First-principles data

RbAgTiF6 (P312) by DFT-HSE06 (remark: doubtful) => m$_{e}$* 4.06 m_e